At the ωB97M-V//r²SCAN+rVV10 with a CCSD(T) cluster correction level, the etch step (*O)SiF3 + HF(g) + HF(g) → *OH + HF(g) + SiF4(g) (HF breaking the last Si-O back bond, with a second HF as the proton's relay; once the site has reacted with 1 HF) on a-SiO₂ with 4.1 OH/nm² (at a site where one Si atom starts bonded to F at 1.56, F at 1.57, F at 1.57, O at 1.59 Å, 1.45 nm² cell) (remark: r2SCAN+rVV10 missed its lab check on barriers; one patch of a glass that a learned potential made; one site of one small amorphous model; the surface is metastable, as it has a lower form) shows an intrinsic barrier from the adsorbed state of 1.54 eV, an energy of the transition state relative to the isolated reactants of 0.43 eV and an E_a,rev (from the adsorbed products) of 1.39 eV.
At the PBE0-D3(BJ) on r²SCAN+rVV10 geometries level, the reaction Si-H + H2O → Si-OH + H2 of one molecule with one Si-H bond in Si₄₆N₃₂C₂₆H₂₈ model of a-SiCN:H at 21 at% H (at one 1.46 Å bond picked as typical, with the attacked Si bonded to 1 H and 3 N, and the leaving H to 1 Si) (remark: barely checked against measurements; the glass is a bond-switching model; other bonds change too; this glass's gap and easiest reactions may be those of defects; probably about 0.2 eV too low, to judge by coupled cluster on molecules) shows an energy barrier relative to the most stable pre-reaction complex at the bond of 2.17 eV.
At the RPBE//r²SCAN+rVV10 level, the etch step (*Ge)(*GeH)2GeF + HCl(g) → (*Ge)(*GeH)GeClF + *GeH2 (HCl breaking the Ge-Ge chain bond) on Ge(110) with a monolayer of H (one on each outermost Ge atom) (1.36 nm² cell) (remark: r2SCAN+rVV10 missed its lab check on barriers) shows a ΔE‡ relative to the adsorbed reactants of 2.12 eV, an E(TS) − E(separated reactants) of 2.03 eV and a reverse barrier of 1.01 eV.
According to ωB97M-V//r²SCAN+rVV10 with a CCSD(T) cluster correction, the etch step (*Si)SiHF2 + HF(g) + H2O(g) → *SiH + H2O(g) + SiHF3(g) (HF breaking the last Si-Si back bond, with H2O as the proton's relay) on Si(111), with one H on each top Si atom (1.15 nm² cell) (remark: r2SCAN+rVV10 missed its lab check on barriers) has an intrinsic barrier from the adsorbed state of 1.31 eV, an energy of the transition state relative to the isolated reactants of 0.53 eV and an E_a,rev (from the adsorbed products) of 2.34 eV.
At the RPBE//r²SCAN+rVV10 level, the etch step (*N)2(*NH)SiF + HF(g) → (*N)2SiF2···*NH2 (HF adding across the Si-N back bond (to *NH)) on β-Si3N4(0001) with 6.0 OH and 6.0 NH per nm² (1.50 nm² cell) (remark: r2SCAN+rVV10 missed its lab check on barriers; the surface is metastable, as it has a lower form) shows a ΔE‡ relative to the adsorbed reactants of 1.35 eV, an E(TS) − E(separated reactants) of 1.27 eV and a reverse barrier of 0.38 eV.
According to HSE06-D3(BJ)//r²SCAN+rVV10, the reaction CH3(g) + H* → CH4(g) (abstraction by a radical) at a surface Si atom on H-covered 4H-SiC(0001) (0.98 nm² cell) (remark: r2SCAN+rVV10 missed its lab check on barriers) has a forward reaction barrier from the adsorbed state of 0.12 eV, an apparent activation energy (TS relative to the separated reactants) of 0.00 eV, an activation energy of the reverse reaction starting from the adsorbed products of 0.93 eV and a maximum uphill energy along the full pathway through desorption, from any state to any later one of 0.13 eV.
At the ωB97M-V//r²SCAN+rVV10 level, the ligand transfer F* + GaCl3 → Cl* + GaFCl2, which hands Cl to a top Zr atom (originally bonded to 5 F and 3 O) on fluorinated monoclinic ZrO2(-111), with 18.0 F per nm² (1.33 nm² cell) (remark: r2SCAN+rVV10 missed its lab check on barriers; a higher saddle may lie on the way; a lower path may exist; other bonds change too; the barrier may be largely the molecule's release from another site; the starting site has a lower form; the surface is metastable, as it has a lower form) shows an intrinsic barrier from the adsorbed state of 0.73 eV, an energy of the transition state relative to the isolated reactants of -0.29 eV, an E_a,rev (from the adsorbed products) of 0.31 eV and an effective activation energy E_a,eff (largest uphill climb from any state to a later one, desorption included) of 1.79 eV.
According to r²SCAN+rVV10, the reaction SiH2Cl2(g) → SiH2Cl* + Cl* (dissociative adsorption; SiH2Cl goes to the Ge atom and Cl to the Si atom) at two neighbouring rebonded atoms at a step's foot (bare Si and bare Ge) on otherwise H-covered Si(001)-2×1 with rebonded SB steps (4.73 nm² cell) (remark: this method missed its lab check on barriers; a barrierless path may exist) has a forward reaction barrier from the adsorbed state of 0.07 eV, an apparent activation energy (TS relative to the separated reactants) of -0.37 eV and a reverse barrier of 1.97 eV.
At the HSE06-D3(BJ)//r²SCAN+rVV10 level, the reaction O-H* + Hf(NMe2)4 → O-Hf(NMe2)3* + HNMe2 (first ligand exchange) on a-InGaZnO₄ with 6.9 OH/nm² (1.16 nm² cell) (remark: r2SCAN+rVV10 missed its lab check on barriers; a barrierless path may exist; a higher saddle may lie on the way; a lower path may exist; a more strongly bound state lies off this path; one patch of a glass that a learned potential made) shows a forward reaction barrier from the adsorbed state of 0.45 eV.
According to r²SCAN+rVV10, the reaction [C2F3O2]* + Ru(tmm)(CO)3 → [C2F3O2]Ru(tmm)(CO)2* + CO (Ru(tmm)(CO)3 = tricarbonyl(trimethylenemethane)ruthenium) at a full inhibitor layer of CF3COOH (bound by CF3COOH → C2O2F3* + ½ H2; 5.6 per nm²), less one molecule per cell, on clean TiN(100) (1.78 nm² cell) (remark: not checked against measurements; from a constrained structure, not a true saddle; its electronic state is in doubt) has a transition-state energy relative to the adsorbed state of 5.21 eV.
At the ωB97M-V//r²SCAN+rVV10 level, the reaction N-H* + Hf(NEtMe)4 → N-Hf(NEtMe)3* + HNEtMe (first ligand exchange) on AlN(101̄0) passivated with NH₂ on Al and H on N, one on each top-layer atom (0.93 nm² cell) (remark: r2SCAN+rVV10 missed its lab check on barriers; crowded by its periodic images) shows a forward reaction barrier from the adsorbed state of 0.85 eV, an apparent activation energy (TS relative to the separated reactants) of -0.52 eV, an activation energy of the reverse reaction starting from the adsorbed products of 0.56 eV and a maximum uphill energy along the full pathway through desorption, from any state to any later one of 0.85 eV.
At the r²SCAN on r²SCAN+rVV10 geometries level, the reaction Al-O + HBr → Al-Br + H-O of one molecule with one Al-O bond in Al₂O₃ (amorphous) (at one 1.74 Å bond picked as typical, with the attacked Al bonded to 4 O, and the leaving O to 3 Al at angles of 114° and 116° to the bond) (remark: barely checked against measurements; a learned potential made the glass; other bonds change too; probably about 0.2 eV too low, to judge by coupled cluster on molecules; the search is unsure in glasses with a metal; the highest of 2 saddles; includes the molecule's move from another atom, where it may react more easily; the attacked bond doesn't fully break; a higher saddle may lie on the way; the search may have missed a lower form) shows an energy barrier relative to the most stable pre-reaction complex at the bond of 1.12 eV.
According to RPBE//r²SCAN+rVV10, the reaction Sb (second layer) + Si (top layer) → Sb (top layer) + Si (second layer) (direct exchange between the top two layers; the two bonded atoms swap places directly, with no adatom or vacancy to help) on clean Si(001)-2×1, strained by −3.0% in its plane (2.22 nm² cell) (remark: not checked against measurements) has an activation barrier of 0.39 eV, a reverse barrier of 1.65 eV and an overall barrier height, largest energy difference between any state and a later, higher one of 0.43 eV.
At the RPBE//r²SCAN+rVV10 level, the reaction Et* + H* → C2H6 (ligand's removal by adsorbed hydrogen; following C2H6 → Et* + H*) on Rh(111) clean surface (0.99 nm² cell) (remark: not checked against measurements; its electronic state is in doubt; r2SCAN+rVV10's magnetism here may be an artefact) shows an activation barrier of 0.32 eV and an activation energy of the reverse reaction starting from the adsorbed products of 0.81 eV.
At the optB88-vdW//r²SCAN+rVV10 level, the reaction Hf(NEtMe)4 → Hf(NEtMe)3* + NEtMe* (Hf(NEtMe)4 = tetrakis(ethylmethylamido)hafnium) on W(110)-(2×1)-O (0.5 ML, threefold hollow sites) (1.13 nm² cell) (remark: r2SCAN+rVV10 missed its lab check on barriers; crowded by its periodic images) shows a transition-state energy relative to the adsorbed state of 0.11 eV and an apparent barrier (transition state vs. separated reactants) of -2.37 eV.
According to RPBE//r²SCAN+rVV10, the reaction HfCp(NMe2)3 → Hf(NMe2)3* + C5H5* (HfCp(NMe2)3 = (cyclopentadienyl)tris(dimethylamido)hafnium) on Ru(0001) slab carrying a complete H adlayer in the fcc hollows (1.01 nm² cell) (remark: r2SCAN+rVV10 missed its lab check on barriers; a lower, reacted state exists; crowded by its periodic images) has a transition-state energy relative to the adsorbed state of 2.73 eV.